Simulation summary

With HSE06 hybrid DFT, we obtain for a vacancy–Hf defect pair (VGa–HfGa) in β-gallium oxide (Ga sites with 4 O ligands, mean bond length 1.84 Å, and 4 O ligands, mean bond length 1.84 Å, net spin moment 2 μB when the charge is 0 and 1 μB when it is -1) (remark: it has rearranged away from the named sites; one charge is never the lowest (negative U); such values missed their lab check) a relaxation energy (charge 0, from the geometry of charge -1) of 1.27 eV, a Huang Rhys factor (charge 0, from the geometry of charge -1) of 33, an effective phonon energy (charge 0, along the 0/-1 configuration coordinate) of 33 meV, a relaxation energy (charge -1, from the geometry of charge 0) of 1.27 eV, a Huang Rhys factor (charge -1, from the geometry of charge 0) of 31 and an effective phonon energy (charge -1, along the 0/-1 configuration coordinate) of 36 meV.
Calculations on Mn on Zr's site in monoclinic ZrO2 (space group P21/c) (charge +1, spin 2, about C1 symmetry, nucleus: O with 1 Mn at 1.87 Å and 2 Zr at 2.10 Å, 1.87 Å from the atom with the most spin) with DD-PBE0 on HSE06 geometries yield an isotropic ¹⁷O hyperfine coupling a of -0.30 MHz, an axial ¹⁷O hyperfine coupling b (A∥ = a + 2b) of 3.84 MHz, a quadrupole coupling eQVzz/h of ¹⁷O of -4.38 MHz and a net spin on the atom (in its Voronoi cell) of 0.005 electrons.